When the dication [ZrF2(H2O)6]²⁺ in water (dodecahedral, singlet) is calculated with ωB97M-V/SMD//B3LYP-D4 with no outer waters, the Wiberg bond order from Zr to F is 0.73, the lowest Wiberg bond order from Zr to water is 0.30 and the highest Wiberg bond order from Zr to water is 0.36.
We ran ωB97M-V/SMD//B3LYP-D4 with no outer waters on the aqueous [ZrF(OH)4(H2O)]⁻ ion (distorted octahedral, singlet) and found that its Wiberg bond order from Zr to F is 0.56, its lowest Wiberg bond order from Zr to hydroxide is 0.67, its highest Wiberg bond order from Zr to hydroxide is 0.77 and its Wiberg bond order from Zr to water is 0.24.